Computed values

| compound | space group | case | functional | d_NN(Si–O) [Å] | Si–O distance (2nd to 4th nearest O atoms) [Å] |
|---|---|---|---|---|---|
| β-Ga2O3 | C2/m | Si_i center, q = +4 | HSE06 | 1.62 | 1.65 |